At the SCAN level, rhombohedral GeSb2Se2Te2 [No. 160] (remark: doubtful) shows a me* of 0.13 m_e.

According to r²SCAN+D3(BJ), 3R-gallium monoselenide has a me* of 0.14 m_e. Experiment gives GaSe (phase not stated) an electron mass of 1.6 m_e (along c).